With DFT-PBEsol, we obtain for Zn₂HfSc (1 1 0) [Fm-3m, cubic] (4.6 Å thin film) a calculated E_gap of 0.00 eV. With SevenNet-l3i5 (machine-learned potential), we obtain for a neutral O vacancy in Rb5NaO2Te [P4/mmm] (36-atom cell, from the pure elements) a formation enthalpy of 2.56 eV. With optB88-vdW, we obtain for the point defect Hf_Ca in calcium tungstate (CaWO₄) [C2/c, monoclinic] (site fraction 1/4) (remark: doubtful: the moment doesn't fit the electron count, so bands are partly filled on this k-mesh) a M_tot per cell of 1.11 μB and a largest atomic spin magnetic moment of 0.772 μB. With DFT-HSE06, we obtain for AlGa₂AsSb₂ [Pm, monoclinic] a calculated widest DOS gap near the Fermi level EF of 0.708 eV and a calculated gap between the highest occupied and lowest unoccupied levels of 0.708 eV. With DFT-PBEsol, we obtain for HfSc₄N₄ [R-3m, rhombohedral] a lowest optical phonon frequency at Γ (imaginary shown as negative) of 101.6 1/cm. With DFT-PBEsol, we obtain for VIn₂FCl₄ [P4/mmm, tetragonal] a V/N of 25.0 Å^3/atom. Calculations on the point defect Al_B in silver tetracyanoborate (AgBC₄N₄) [P-43m, cubic] (site fraction 1/4) with DFT-PBEsol yield a ΔE_sub of 0.38 eV. Calculations on CuMg₂As₂O₈ [P-1, triclinic] with DD-r2SCANH yield a calculated widest DOS gap near the Fermi level EF of 6.170 eV, a calculated gap between the highest occupied and lowest unoccupied levels of 6.170 eV and a largest atomic spin magnetic moment of 0.815 μB. Calculations on AlGa₅P₂Sb₄ [P3m1, trigonal] with DFT (LDA) yield a calculated gap between the highest occupied and lowest unoccupied levels of 0.000 eV. With DFT-HSE06, we obtain for the point defect La_Ba (next to 4 Cl and 2 Si) in Ba₄SiCl₄ [C2/m, monoclinic] (site fraction 1/12) a calculated widest DOS gap near the Fermi level EF of 0.742 eV and a calculated gap between the highest occupied and lowest unoccupied levels of 0.000 eV. With DFT-HSE06, we obtain for the point defect V_Zr[0] in Zn₃Au₂PdZr₃ [P-62m, hexagonal] (27-atom host supercell) a density of electronic states g(E) within roughly 0.4 eV on either side of the Fermi level of 0.577 states/eV per atom. With DFT-r2SCAN, we obtain for Ga2ScAl3N4P2 [Cm] a density of 3.690 g/cm^3, a ⟨dNN⟩ of 2.003 angstrom, a lattice constant a of 17.69 angstrom, a b-axis lattice constant of 3.465 angstrom, a lattice parameter c of 5.628 angstrom and an angle β between the conventional lattice vectors a and c of 91.09 degrees. With HSE06+D3, we obtain for ordered In₁.₅Ga₀.₅Te₅ [Cm, monoclinic] a Ga₂Te₅–In₂Te₅ mixing energy (Cmc21 endmembers as reference) of 2.620 meV atom⁻¹. Calculations on the point defect Alᵢ[0] in AlTi₃C [Cmcm, orthorhombic] (30-atom host supercell) with DFT-PBEsol yield a density of electronic states g(E) within roughly 0.4 eV on either side of the Fermi level of 0.675 states/eV per atom. Calculations on the (100) surface of SrScHfPt2 [I-4m2] (4.5 Å film) with DFT-PBEsol yield a density of electronic states g(E) within roughly 0.2 eV on either side of the Fermi level of 1.018 states/eV per atom. Calculations on Sn₃In (1 0 0) [I4/mmm, tetragonal] (7.0 Å thin film) with PET-MAD-S 1.6 (machine-learned potential) yield an E_surf of 0.38 J/m^2.